- C22H36F8I2N2O2 (#2): r2SCAN+rVV10 shifted to the HSE06 gap refractive index at long wavelengths 1.61, electronic permittivity 2.61, refractive index at 589 nm 1.64, birefringence at long wavelengths 0.147, birefringence at 589 nm 0.183, Abbe number 26
- sodium indium plutonium bromide (Na2InPuBr6) (#146): r2SCAN+rVV10 shifted to the HSE06 gap refractive index at long wavelengths 1.83, electronic permittivity 3.37, refractive index at 589 nm 1.89, birefringence at long wavelengths 0.011, birefringence at 589 nm 0.011, onset of direct absorption at 1 per μm 2.89 eV
- C20H28N8Na2NiO6 (#2): r2SCAN+rVV10 shifted to the HSE06 gap refractive index at long wavelengths 1.65, electronic permittivity 2.71, refractive index at 589 nm 1.68, birefringence at long wavelengths 0.194, birefringence at 589 nm 0.211, Abbe number 32
- IrN2 (P21/c): r2SCAN shifted to the HSE06 gap refractive index at long wavelengths 3.80, electronic permittivity 14.4, refractive index at 589 nm 4.92, birefringence at long wavelengths 0.477, birefringence at 589 nm 1.710, onset of direct absorption at 1 per μm 1.83 eV
- neodymium tantalum oxide (Nd3TaO7) (#20): r2SCAN shifted to the HSE06 gap refractive index at long wavelengths 2.02, electronic permittivity 4.07, refractive index at 589 nm 2.06, birefringence at long wavelengths 0.043, birefringence at 589 nm 0.048, Abbe number 38
- calcium lead telluride (Ca3PbTe4) (#65): r2SCAN shifted to the HSE06 gap + SOC refractive index at long wavelengths 2.79, electronic permittivity 7.76, refractive index at 589 nm 3.21, birefringence at long wavelengths 0.040, birefringence at 589 nm 0.172, onset of direct absorption at 1 per μm 2.36 eV
- La3NS3 (#62): r2SCAN shifted to the HSE06 gap refractive index at long wavelengths 2.51, electronic permittivity 6.31, refractive index at 589 nm 2.69, birefringence at long wavelengths 0.016, birefringence at 589 nm 0.023, onset of direct absorption at 1 per μm 2.80 eV
- lanthanum silver sulfide (LaAg3S3) (#148): r2SCAN shifted to the HSE06 gap refractive index at long wavelengths 2.58, electronic permittivity 6.64, refractive index at 589 nm 2.82, birefringence at long wavelengths 0.044, birefringence at 589 nm 0.073, onset of direct absorption at 1 per μm 2.32 eV
- Cs3ScSe3 (C2/m): r2SCAN+rVV10 shifted to the HSE06 gap refractive index at long wavelengths 1.96, electronic permittivity 3.82, refractive index at 589 nm 2.04, birefringence at long wavelengths 0.084, birefringence at 589 nm 0.106, Abbe number 14
- bismuth tin selenide (Bi2SnSe4) (#166): r2SCAN+rVV10 shifted to the HSE06 gap refractive index at long wavelengths 4.45, electronic permittivity 19.8, refractive index at 589 nm 5.48, birefringence at long wavelengths 0.168, birefringence at 589 nm 0.394, onset of direct absorption at 1 per μm 1.13 eV
- Ba6As2PN (#14): r2SCAN+rVV10 shifted to the HSE06 gap refractive index at long wavelengths 2.76, electronic permittivity 7.64, refractive index at 589 nm 3.55, birefringence at long wavelengths 0.095, birefringence at 589 nm 0.240, onset of direct absorption at 1 per μm 1.79 eV
- Tl2Pb(TeO3)2 (#166): r2SCAN+rVV10 shifted to the HSE06 gap refractive index at long wavelengths 2.21, electronic permittivity 4.88, refractive index at 589 nm 2.32, birefringence at long wavelengths 0.053, birefringence at 589 nm 0.034, Abbe number 14
- C14H20N2S2 (#14): r2SCAN+rVV10 shifted to the HSE06 gap refractive index at long wavelengths 1.81, electronic permittivity 3.28, refractive index at 589 nm 1.89, birefringence at long wavelengths 0.195, birefringence at 589 nm 0.228, Abbe number 11
- LiHgI (Cmcm): r2SCAN+rVV10 shifted to the HSE06 gap refractive index at long wavelengths 2.17, electronic permittivity 4.73, refractive index at 589 nm 2.35, birefringence at long wavelengths 0.464, birefringence at 589 nm 0.650, onset of direct absorption at 1 per μm 3.28 eV
- PbCl4 (C2/c): r2SCAN+rVV10 shifted to the HSE06 gap refractive index at long wavelengths 1.97, electronic permittivity 3.86, refractive index at 589 nm 2.08, birefringence at long wavelengths 0.013, birefringence at 589 nm 0.015, Abbe number 8.6
- Ba4La2Ti3Nb2O18 (R-3m): r2SCAN shifted to the HSE06 gap refractive index at long wavelengths 2.21, electronic permittivity 4.87, refractive index at 589 nm 2.28, birefringence at long wavelengths 0.073, birefringence at 589 nm 0.081, Abbe number 24
- francium lanthanum silver sulfide (FrLa2AgS4) (#63): r2SCAN+rVV10 shifted to the HSE06 gap refractive index at long wavelengths 2.34, electronic permittivity 5.47, refractive index at 589 nm 2.48, birefringence at long wavelengths 0.068, birefringence at 589 nm 0.089, onset of direct absorption at 1 per μm 3.40 eV
- chromium tantalum fluoride (CrTaF6) (#225): r2SCAN+U shifted to the HSE06 gap refractive index at long wavelengths 2.09, electronic permittivity 4.35, refractive index at 589 nm 0.02, onset of direct absorption at 1 per μm 1.48 eV, theoretical onset above band gap 0.57 eV, onset of direct absorption at 10 per μm 1.51 eV
- RhTeBr (P3m1): r2SCAN+rVV10 shifted to the HSE06 gap refractive index at long wavelengths 3.16, electronic permittivity 10.0, refractive index at 589 nm 4.40, birefringence at long wavelengths 0.469, birefringence at 589 nm 0.327, onset of direct absorption at 1 per μm 2.04 eV
- Hg3ZrSe2Cl6 (#14): r2SCAN+rVV10 shifted to the HSE06 gap refractive index at long wavelengths 2.20, electronic permittivity 4.84, refractive index at 589 nm 2.30, birefringence at long wavelengths 0.109, birefringence at 589 nm 0.129, Abbe number 15
- Rb3Pb2PuS6 (C2/m): r2SCAN+rVV10 shifted to the HSE06 gap refractive index at long wavelengths 2.67, electronic permittivity 7.11, refractive index at 589 nm 2.54, birefringence at long wavelengths 0.462, birefringence at 589 nm 0.183, onset of direct absorption at 1 per μm 0.80 eV
- rubidium sodium chromium hydride (Rb2NaCrH6) (#225): r2SCAN shifted to the HSE06 gap refractive index at long wavelengths 1.72, electronic permittivity 2.94, refractive index at 589 nm 1.75, Abbe number 29, onset of direct absorption at 1 per μm 5.37 eV, theoretical onset above band gap 0.83 eV
- BaTeS3 (#33): r2SCAN+rVV10 shifted to the HSE06 gap refractive index at long wavelengths 2.63, electronic permittivity 6.90, refractive index at 589 nm 3.12, birefringence at long wavelengths 0.122, birefringence at 589 nm 0.319, onset of direct absorption at 1 per μm 2.10 eV
- rubidium lithium cerium selenide (Rb2Li2CeSe4) (#12): r2SCAN+rVV10 shifted to the HSE06 gap refractive index at long wavelengths 2.27, electronic permittivity 5.14, refractive index at 589 nm 2.62, birefringence at long wavelengths 0.155, birefringence at 589 nm 0.394, onset of direct absorption at 1 per μm 2.20 eV
- Tl3Sc(PO4)2 (P-3m1): r2SCAN shifted to the HSE06 gap refractive index at long wavelengths 2.00, electronic permittivity 4.00, refractive index at 589 nm 2.05, birefringence at long wavelengths 0.067, birefringence at 589 nm 0.078, Abbe number 26
- indium tin vanadium chloride (InSn2VCl8) (#2): r2SCAN+U+rVV10 shifted to the HSE06 gap refractive index at long wavelengths 2.08, electronic permittivity 4.32, refractive index at 589 nm 2.19, birefringence at long wavelengths 0.123, birefringence at 589 nm 0.189, onset of direct absorption at 1 per μm 2.29 eV
- Na4Co7(PO4)6 (#8): r2SCAN+U shifted to the HSE06 gap refractive index at long wavelengths 1.68, electronic permittivity 2.83, refractive index at 589 nm 1.70, birefringence at long wavelengths 0.031, birefringence at 589 nm 0.032, Abbe number 53
- K2SnCl4F2 (C2/m): r2SCAN+rVV10 shifted to the HSE06 gap refractive index at long wavelengths 1.64, electronic permittivity 2.68, refractive index at 589 nm 1.66, birefringence at long wavelengths 0.084, birefringence at 589 nm 0.092, Abbe number 46
- Li2HfZrPt2Ga2 (P-4m2): r2SCAN shifted to the HSE06 gap refractive index at long wavelengths 3.89, electronic permittivity 15.1, refractive index at 589 nm 4.84, birefringence at long wavelengths 0.002, birefringence at 589 nm 0.001, onset of direct absorption at 1 per μm 2.41 eV
- vaterite-type YBO3 (#15): r2SCAN shifted to the HSE06 gap refractive index at long wavelengths 1.78, electronic permittivity 3.17, refractive index at 589 nm 1.80, birefringence at long wavelengths 0.010, birefringence at 589 nm 0.010, Abbe number 66
- Tl2CdF8 (C2/m): r2SCAN shifted to the HSE06 gap refractive index at long wavelengths 1.63, electronic permittivity 2.65, refractive index at 589 nm 1.65, birefringence at long wavelengths 0.078, birefringence at 589 nm 0.085, Abbe number 31
- strontium magnesium molybdenum nitride (Sr2MgMoN4) (#59): r2SCAN shifted to the HSE06 gap refractive index at long wavelengths 2.34, electronic permittivity 5.47, refractive index at 589 nm 2.47, birefringence at long wavelengths 0.068, birefringence at 589 nm 0.089, onset of direct absorption at 1 per μm 2.69 eV